Calculated properties

According to optB88-vdW//rev-vdW-DF2, the reaction SiCl3N(CH3)2* → SiCl2N(CH3)2* + Cl* on Co/Si-terminated CoSi(100) (remark: the same calculation in rev-vdW-DF2 missed its lab check; DFT didn't follow the whole path) has an energy of the transition state relative to the gas-phase reactant of -0.83 eV.
At the r²SCAN+rVV10//rev-vdW-DF2 level, the decomposition of CH3CH2OH* to CH3CH2O* + H* over Ru(0001) in the presence of coadsorbed cyclopentadienyl (Cp) at 1.9 nm⁻² (simulation cell of 1.59 nm² in the surface plane) (remark: the same calculation in rev-vdW-DF2 missed its lab check on clean surfaces' barriers; any barrier to entering the layer is left out) shows an energy of the transition state relative to the gas-phase reactant of -0.28 eV.
According to RPBE//rev-vdW-DF2, the elementary step SiI3OCH(CH3)2* + * → SiI2OCH(CH3)2* + I* on C54-TiSi2(111) with Si termination has an energy of the transition state relative to the gas-phase reactant of 0.79 eV.
At the RPBE//rev-vdW-DF2 level, the reaction Ir(MeCp)(chd)* → Ir(cyclo[CH2CHCHCHCHCH])(MeCp)* + H* on Ir(111) (chd: 1,3-cyclohexadiene) shows an energy of the transition state relative to the gas-phase reactant of 0.57 eV.
At the RPBE//rev-vdW-DF2 level, the decomposition of H2O* to OH* + H* over Mo(110) in the presence of coadsorbed cyclopentadienyl (Cp) at 2.3 nm⁻² (simulation cell of 1.75 nm² in the surface plane) (remark: any barrier to entering the layer is left out) shows an energy of the transition state relative to the gas-phase reactant of 0.44 eV.
At the RPBE//rev-vdW-DF2 level, the elementary step *C2H2 → 2 *CH on Rh(111) in the presence of 3.0 preadsorbed CHC species per nm² (simulation cell of 1.01 nm² in the surface plane) (remark: any barrier to entering the layer is left out) shows an energy of the transition state relative to the gas-phase reactant of -0.97 eV.
At the r²SCAN+rVV10//rev-vdW-DF2 level, decomposition of surface-bound SiHF3 to SiHF2* and F* on Ru/Si-terminated CsCl-type RuSi (110) (remark: the same calculation in rev-vdW-DF2 missed its lab check; the barrier may be too low, as DFT didn't follow the whole path; it probably has a faster way to split; DFT didn't follow the whole path) shows an energy of the transition state relative to the gas-phase reactant of 0.75 eV.
According to r²SCAN+rVV10//rev-vdW-DF2, the elementary step SiHI3* + * → SiI3* + H* on NbSi2(10-12) with Si termination (remark: the same calculation in rev-vdW-DF2 missed its lab check; the path may rise further; only an estimate, as no saddle converged) has an energy of the transition state relative to the gas-phase reactant of -1.32 eV.
At the optB88-vdW//rev-vdW-DF2 level, *MoOBr4 → *MoOBr3 + *Br on t-MoSi2(112) (tetragonal phase, Si-terminated) (remark: the same calculation in rev-vdW-DF2 missed its lab check; further bonds break past the saddle) shows an energy of the transition state relative to the gas-phase reactant of -3.34 eV.
At the RPBE//rev-vdW-DF2 level, the surface dissociation step CH3Br* + * → CH3* + Br* on N/Ti-terminated TiN(100) shows an energy of the transition state relative to the gas-phase reactant of 0.48 eV.
At the RPBE//rev-vdW-DF2 level, the reaction SiF3I* → SiF2I* + F* on Si-terminated CoSi2(111) (remark: a lower path, on which other bonds change too, may exist) shows an energy of the transition state relative to the gas-phase reactant of 1.50 eV.
According to rev-vdW-DF2, the surface dissociation step AlH(CH3)F* + * → AlH(CH3)* + F* on Al/Ir-terminated IrAl(110) (remark: this method missed its lab check; the saddle has no imaginary mode on a rigid slab) has an energy of the transition state relative to the gas-phase reactant of -2.08 eV.
According to RPBE//rev-vdW-DF2, the reaction Al(CH3CH(CH2)CH3)2(iPr-amd)* → Al(CH3CH(CH2)CH3)(iPr-amd)* + CH3CH(CH2)CH3* on Al/Ni-terminated NiAl(110) (iPr-amd: N,N'-diisopropylacetamidinate) has an energy of the transition state relative to the gas-phase reactant of 1.90 eV.
At the optB88-vdW//rev-vdW-DF2 level, Si3H8(ads) → SiH3SiH2(ads) + SiH3(ads) on ZrSi2(021) (Si termination, axis order c < a < b) (remark: the same calculation in rev-vdW-DF2 missed its lab check; the saddle is mainly another motion than the bond's breaking) shows an energy of the transition state relative to the gas-phase reactant of -0.63 eV.
At the RPBE//rev-vdW-DF2 level, the dissociation of adsorbed CH3NH2 into adsorbed CH3 and NH2 on the Al-terminated RuAl(100) surface shows an energy of the transition state relative to the gas-phase reactant of 1.19 eV.
According to RPBE//rev-vdW-DF2, *N(CH3)3 → *CH3N(CH2)CH3 + *H over Cu(111) has an energy of the transition state relative to the gas-phase reactant of 1.16 eV.
At the r²SCAN+rVV10//rev-vdW-DF2 level, the reaction Ni(acac)2* → Ni(acac)* + acac* on Ni/Si-terminated NiSi(111) (acac: acetylacetonate) (remark: the same calculation in rev-vdW-DF2 missed its lab check; DFT didn't follow the whole path; the top lies below the separated reactants or products) shows an energy of the transition state relative to the gas-phase reactant of -3.09 eV.
At the r²SCAN+rVV10//rev-vdW-DF2 level, the reaction Cu(acac)2* → Cu(acac)* + acac* on Al-terminated θ-CuAl2(001) precovered with 15.9 Al per nm² (1.83 nm² cell, acac: acetylacetonate) (remark: the same calculation in rev-vdW-DF2 missed its lab check on clean surfaces' barriers; the saddle is mainly another motion than the bond's breaking) shows an energy of the transition state relative to the gas-phase reactant of -4.34 eV.